Calculated properties

r2SCAN run on Ge3Si13 (P1, triclinic) (remark: signs depend on the cell's orientation) finished: second-harmonic coefficient (d31) = 0.04 pm/V, second-harmonic coefficient (d11) = 0.02 pm/V
r2SCAN run on Al2AuCuO4 (P-6m2, hexagonal) (remark: signs depend on the cell's orientation) finished: second-harmonic coefficient (d22) = 0.20 pm/V
r2SCAN run on Ag2Al2S3Te (C2, monoclinic) (remark: signs depend on the cell's orientation) finished: second-harmonic coefficient (d16) = -0.31 pm/V
r2SCAN run on Na2O3Si (Cmc2_1, orthorhombic) (remark: signs depend on the cell's orientation) finished: second-harmonic coefficient (d33) = -0.16 pm/V, second-harmonic coefficient (d31) = 0.07 pm/V, second-harmonic coefficient (d32) = 0.04 pm/V
r2SCAN run on N11Pr3Si6 (P4bm, tetragonal) (remark: signs depend on the cell's orientation) finished: second-harmonic coefficient (d31) = 4.07 pm/V, second-harmonic coefficient (d33) = -3.52 pm/V
r2SCAN run on Bi2Cu2O2SSe (P4mm, tetragonal) (remark: signs depend on the cell's orientation) finished: second-harmonic coefficient (d31) = 1.27 pm/V
r2SCAN run on wurtzite-stannite Cu2MgS4Si (remark: signs depend on the cell's orientation) finished: second-harmonic coefficient (d33) = -0.25 pm/V
r2SCAN run on LiNOSi (Pca2_1, orthorhombic) (remark: signs depend on the cell's orientation) finished: second-harmonic coefficient (d32) = 0.30 pm/V, second-harmonic coefficient (d31) = 0.29 pm/V, second-harmonic coefficient (d33) = 0.23 pm/V
r2SCAN run on AlMgNO (Pca2_1, orthorhombic) (remark: signs depend on the cell's orientation) finished: second-harmonic coefficient (d31) = -0.21 pm/V
r2SCAN run on Cu2MgS3SeSi (Cm, monoclinic) (remark: signs depend on the cell's orientation) finished: second-harmonic coefficient (d32) = -2.13 pm/V
r2SCAN run on Cu2Al2TeSe3 (C2) (remark: signs depend on the cell's orientation) finished: second-harmonic coefficient (d22) = -7.81 pm/V, second-harmonic coefficient (d23) = -7.80 pm/V, second-harmonic coefficient (d14) = -7.40 pm/V, second-harmonic coefficient (d16) = -0.59 pm/V
r2SCAN run on Al2CO (I-42d, tetragonal) (remark: signs depend on the cell's orientation) finished: second-harmonic coefficient (d14) = -1.32 pm/V